Simulation summary

| Formula | Symmetry | System | Functional | Result |
|---|---|---|---|---|
| NbF4 (2L) | - | - | r2SCAN+rVV10 | interlayer shear stiffness 34.1 GPa/nm |
| ordered ZrSe0.5S1.5 | C2/m | point defect V(Zr), Wyck. 4i, x/a = 0.25, y/b = 0, z/c = 0.63 | HSE06 hybrid DFT | (2+/0) defect level above the top of the valence band 0.48 eV; (2+/0) defect level below the bottom of the conduction band 0.86 eV; (0/2−) defect level above the top of the valence band 1.02 eV; (0/2−) defect level below the bottom of the conduction band 0.32 eV; (2−/4−) defect level above the top of the valence band 1.27 eV; (2−/4−) defect level below the bottom of the conduction band 0.07 eV |